{"compound": "SrLaAl", "space_group": "P6₃/mmc, hexagonal", "method": "r2SCAN meta-GGA", "average Bader volume per Sr atom [Å^3]": 22.5, "average Bader volume per La atom [Å^3]": 30.6, "average Bader volume per Al atom [Å^3]": 45.2}